Computed values

Task: estimate the LAK with a full core hole on r2SCAN geometries result for an O atom (neighbours Ga at 1.84 Å (which has 4 O), Ga at 1.89 Å (4 O), In at 2.10 Å (6 O)) in In-Ga-O in the amorphous phase (In:Ga at. ratio 1:5) (defect-free, quenched sample 2, 1 eV broadening, energy scale calibrated to ZnO's measured peak) (remark: not checked against measurements; a learned potential made the glass).
Answer: peak absorption cross section at the oxygen K edge (1st peak out of 3) 1.07 Mb, X-ray absorption cross-section σ at the 2nd of 3 O K-edge peaks 0.87 Mb and O K-edge XANES peak cross-section (peak 3 of 3) 0.39 Mb

Q: What does r2SCAN give for an In atom (bonded to 5 O; 2.45 Å from the defect) at an O vacancy holding one H (charge -1; as H on metal; the missing O was bonded to 3 In and 1 Zn; nearest metals In at 2.2 Å, In at 2.2 Å, Zn at 2.3 Å, In at 2.3 Å and In at 3.1 Å) in amorphous In-Zn oxide (In:Zn = 1:2) (remark: such values missed their lab check, which had only other elements; a learned potential made the glass; it may ionize in a larger cell; metals trap two of the electrons, and in HSE06 such forms are almost never as stable as charge +1)?
A: The C_Q(¹¹⁵In) is 203 MHz and the asymmetry parameter of the nuclear quadrupole interaction is 0.59.

Task: estimate the ωB97M-V/SMD//B3LYP-D4 result for the aqueous oxidation of the In-As bond of In(OH)2(H2O)-AsH2 (a cluster model of InAs) by H2O2 (3 further explicit waters, etchant at 1 mol/L, multistep oxidation) (remark: this method missed its lab check; the change with temperature is unreliable; probably too high, as this functional overestimates saddles with a long O-O bond; the metal has fewer neighbors than in many solids, so may react far more easily than its film; the metal may hold too few waters; ωB97M-V's barriers on metals are below measured ones).
Answer: log10 of the Eyring rate constant per bond (s⁻¹) at 80 °C and 1 M etchant -4.5

Q: What does rev-vdW-DF2 give for an antiparallel bilayer of GaSe-type AlSe on ZrS2 in AbC BaaB stacking (sites lettered from the bottom, anions in capitals, strained to a common lattice) (remark: not checked against measurements; sensitive to the choice of valence shells)?
A: The energy relative to AbC AccA stacking is 14.99 meV per unit cell and the interlayer separation measured between the facing planes of atoms is 3.157 Å.

Task: estimate the HSE06 result for In on Ga's site next to a vacancy of Ga in β-Ga2O3 (C2/m) (charge -2, spin 1/2, on the Ga site with 4 O at a mean 1.84 Å and the Ga site with 6 O at a mean 2.00 Å, about Cs symmetry, nucleus: Ga with 4 O at 1.83 to 1.87 Å, 4.29 Å from the atom with the most spin).
Answer: e²qQ/h for ⁶⁹Ga 14.4 MHz, nuclear quadrupole coupling asymmetry η 0.62 and integrated spin magnetization in the atom's Voronoi volume 0.000 electrons

Q: What does r2SCAN give for O vacancy with added H near the amorphous HfO2/amorphous SiO2 interface (1.5 Å into the amorphous SiO2 from interface 1) (remark: one site in one model; a metastable level in HSE06; the same calculation in HSE06 missed its lab check)?
A: The (+1/0) charge transition level above the VBM of amorphous HfO2 is 3.94 eV.

Q: What does r2SCAN molecular dynamics give for a PKA on the C sublattice of silicon carbide (SiC) (P63mc, no. 186) (4H polytype, on one of the polytype's inequivalent sites, bonded to 4 Si, 192-atom cell at 0 K, kicked about 3° off the line of one of its bonds, away from that neighbour, 68° from pointing at a bonded neighbour, 112° from the c axis, on a line that passes 1.6 Å from the Si atom 3.2 Å ahead, one trajectory after a recoil of 22.6 eV)?
A: The PKA displacement at t = 2.36 fs is 0.44 Å, the PKA displacement at t = 3.55 fs is 0.66 Å, the PKA displacement at t = 4.77 fs is 0.87 Å, the PKA displacement at t = 7.33 fs is 1.29 Å, the PKA displacement at t = 10.92 fs is 1.78 Å and the PKA displacement at t = 16.38 fs is 2.36 Å.

Q: What does r2SCAN+rVV10 give for the etch step (*C)2(*CF)CF + HF(g) → (*C)(*CF)CF2 + *CH (HF breaking the C-C back bond) on diamond(100)-(2×1), with one F on each dimer atom (1.01 nm² cell) (remark: charges from the smooth valence density)?
A: The Bader charge on the reacting F in the TS is -0.59 e and the Bader charge on the reacting H in the TS is 0.48 e.

Task: estimate the PBE0-D3(BJ)/SMD//B3LYP-D4 result for the aqueous cleavage of the Sn-O bond of Sn(OH)3-OZn(OH)(H2O)2 (a cluster model of an oxide of In, Ga, Zn or Sn, such as IGZO or ITO) by oxalic acid (3 further explicit waters, etchant at 1 mol/L, a path on which the metal first binds the new group) (remark: this method missed its lab check; includes the metal's uptake of water; the metal may hold too few waters; forms with a further bridge, which can be much lower, were left out).
Answer: ΔG_PC relative to isolated reactants (T = 25 °C) -153.7 kJ mol⁻¹

Task: estimate the rev-vdW-DF2 result for the reaction ScCp2Cl* → ScCpCl* + (Cp)* on Sc/Si-terminated ScSi(010) (axes c < a < b) (remark: this method missed its lab check; DFT didn't follow the whole path).
Answer: forward activation barrier from the adsorbed reactant 0.37 eV and E_TS relative to the gas-phase reactant -2.09 eV

Q: What does B2GP-PLYP-D3(BJ)//ωB97X-D3(BJ) give for the gas-phase dissociative ionization e⁻ + ZrCl3(dmae) → ZrCl3⁺ + dmae + 2 e⁻ (dmae: 2-dimethylaminoethoxo) (remark: not checked against measurements)?
A: The thermochemical reaction threshold ΔE(0 K) is 13.70 eV.

Q: What does HSE06 on r2SCAN geometries give for an O atom (bonded to 2 In and 1 Ga; 3.74 Å from the defect) at an O vacancy holding one H (charge -1; as H on metal; the missing O was bonded to 3 In; nearest metals In at 1.9 Å, In at 2.0 Å, In at 2.4 Å, In at 3.0 Å and Ga at 3.5 Å) in amorphous oxide with a metal composition of In:Ga:Zn = 3:2:1 (remark: such values missed their lab check; a learned potential made the glass; metals trap two of the electrons, and in HSE06 such forms are almost never as stable as charge +1; the sign means little, as η is near 1)?
A: The ¹⁷O NMR quadrupolar coupling parameter C_Q is 5.62 MHz.

Q: What does r2SCAN ΔSCF on r2SCAN+rVV10 geometries give for a surface Pd atom (bonded to H and 9 Pd; level with the adsorbate-free surface's top heavy atom; one of 3 alike) beside reacted SiHMe3 (split into C3H9Si (on Pd) and H (on Pd)) on clean (111) surface of palladium (coverage 0.95 per nm²) (remark: its lab check passed, but had no case like this; other products may be lower)?
A: The Pd 3d5/2 BE (vs. E_F, one-point calibration to experiment) is 335.08 eV, the Pd 3d5/2 core-level shift with respect to the substrate line is 0.00 eV, the ΔBE_initial(Pd 3d5/2) vs. substrate peak is -0.29 eV and the Pd 3d5/2 XPS shift due to final-state effects, measured from the substrate's own peak is 0.29 eV.

Q: What does RPBE on r2SCAN geometries give for Ga diffusion via vacancies in tantalum nitride (TaN) (P-6m2, no. 187) (on N's site, paired with a vacancy of N) (remark: not checked against measurements; may not be converged with the cell's size)?
A: The impurity–vacancy binding energy (positive if attractive) is 0.78 eV.

Q: What does RPBE//rev-vdW-DF2 give for the surface reaction Zr(CH3)2* + H* ⟶ Zr(CH3)* + CH4* over a ZrSi2(021) slab with Si termination, in the c < a < b axis setting (remark: this method puts whole depositions too far uphill)?
A: The Δ_rE for separately adsorbed species is -0.37 eV.

Task: estimate the binary-encounter-Bethe (BEB) theory on Hartree-Fock orbitals with an ωB97M-V threshold result for gaseous GeCl2(NMe3) (name: dichloro(trimethylamine)germanium) (remark: this method missed its lab check).
Answer: maximum total EI cross section 19.8 Å²